Calculated properties

Formula; Space group; Case; Functional; Remark; Isotropic hyperfine constant a(²⁹Si) [MHz]; ²⁹Si anisotropic HFCC A_aniso (A∥ = A_iso + 2A_aniso) [MHz]
4H-silicon carbide; -; H in an interstitial position (H_i), 4H polytype, charge 0, spin 1/2, about C3v symmetry, nucleus: Si with 4 C at 1.88 to 1.90 Å, 3.65 Å from the atom with the most spin, mean of 3 alike; r2SCAN on HSE06 geometries; "this charge is never the stable one; the isotropic part lacks core polarization"; -9.05; -0.68
sinoite (disilicon dinitride oxide); -; Ge at the Si position (Ge_Si), charge -1, spin 1/2, about C1 symmetry, nucleus: Si with 1 O at 1.63 Å and 3 N at 1.69 to 1.74 Å, 3.1 Å from the atom with the most spin; HSE06 hybrid DFT; "this charge is never the stable one; the isotropic part lacks core polarization"; -9.21; -1.13
β-silicon nitride; -; Mn at the Si position (Mn_Si), charge 0, spin 3/2, about Cs symmetry, nucleus: Si with 4 N at 1.72 to 1.74 Å, 3.07 Å from the atom with the most spin; DD-PBE0 on HSE06 geometries; the isotropic part lacks core polarization; -2.52; -0.61
α-quartz silica; -; Ir at the Si position (Ir_Si), charge -3, spin 1, about C1 symmetry, nucleus: Si with 4 O at 1.56 to 1.65 Å, 3.36 Å from the atom with the most spin; PBEsol on HSE06 geometries; "the ground state is unsure; the isotropic part lacks core polarization"; -8.13; -1.16
diamond cubic silicon; -; pair made of Au on a lattice site and Al on a lattice site (Au_Si–Al_Si), charge +1, spin 1/2, about Cs symmetry, nucleus: Si with 3 Si at 2.34 to 2.36 Å and 1 Au at 2.42 Å, with the most spin; DD-PBE0 on HSE06 geometries; the isotropic part lacks core polarization; -44.3; -24.0
HfSiO4; I41/amd; vacancy of Si, charge -3, spin 1/2, about Cs symmetry, nucleus: Si with 4 O at 1.62 to 1.63 Å, 3.73 Å from the atom with the most spin; PBEsol on HSE06 geometries; "this charge is never the stable one; the isotropic part lacks core polarization"; -28.9; -3.17